Calculated properties

## Pd4Au3Zn in I4/mmm
r2SCAN meta-GGA results
average Bader volume of Pd: 15.5 Å³
average Bader volume of Au: 17.5 Å³
average Bader volume of Zn: 11.3 Å³

## Cs3Nb2S11 in No. 14
r2SCAN+rVV10 results
electron effective mass at 3° from the a axis: 3.6 m_0
electron effective mass along the b axis: 8.4 m_0
electron effective mass at 3° from the normal to the ab plane: 15 m_0

## Ti2Pt2In in No. 136
r2SCAN meta-GGA results
worst-axis ρ0λ: 28.5 ×10⁻¹⁶ Ω m²

## Ca3Rh7Ga2 in No. 166
r2SCAN meta-GGA results
remark: metallic, and in good metals electrons carry most of the heat
Pugh's ductility index (B/G): 2.30
vl: 5.30 km/s
shear wave velocity: 2.78 km/s
average sound speed v_avg: 3.11 km/s
Debye temperature: 358 K
minimum lattice thermal conductivity: 0.91 W m-1 K-1

## CaCo3B2 in No. 191
r2SCAN meta-GGA results
Fermi-level DOS projected onto Ca 3d orbitals (per eV per Ca atom): 0.13
Fermi-level DOS projected onto Co 3d orbitals (per eV per Co atom): 0.36
Fermi-level DOS projected onto B 2p orbitals (per eV per B atom): 0.12

## Zr3Au2Al7 in R-3m
r2SCAN meta-GGA results
absorption cross section per unit volume of a small sphere in water from 400 to 700 nm: 12 μm²/μm³
absorption cross section per unit volume of a small sphere in water from 700 to 1350 nm: 4.2 μm²/μm³

## Sr6HoSc(BO3)6 in No. 148
r2SCAN meta-GGA results
formation energy from the elements: -3.20 eV/atom

## BaLu2O4 in Cmcm
r2SCAN meta-GGA results
volume per atom: 15.0 Å³/atom

## Sr2Rh2Sn3 in C2/m
r2SCAN meta-GGA results
mean imaginary dielectric constant ε₂ due to interband transitions at wavelengths of 800 to 2500 nm: 22

## RhPdInSn in No. 216
r2SCAN meta-GGA results
rigidity modulus: 30.1 GPa
Young's modulus: 84.4 GPa
Poisson's coefficient ν: 0.40
ρ: 10.7 g cm⁻³
K: 145 GPa
universal anisotropy: 0.73

## C24H20O4PRe in No. 82
HSE06 hybrid DFT results
calculated electronic band gap: 4.90 eV

## Li2SnTeO6 in No. 34
r2SCAN meta-GGA results
rigidity modulus: 64.3 GPa
Young's modulus: 162 GPa
Poisson's coefficient ν: 0.26
ρ: 5.41 g cm⁻³
K: 106 GPa
universal anisotropy: 0.54